According to rev-vdW-DF2, CH3C(CH2)C(CH2)(CH3)O* + O* → CH3C(CH2)(O)C(CH2)CH2* + OH* on Ru(10-11) has a stretched C-H bond length in the TS geometry (bond breaking) of 1.48 Å, a forming H-O bond distance at the TS of 1.39 Å, a ν_imag of the transition state (magnitude, slab frozen) of 1456 1/cm, a net QTAIM charge on the adsorbate in the transition state of -1.67 e and a ΔE_ZPE‡ for the forward reaction of -0.19 eV.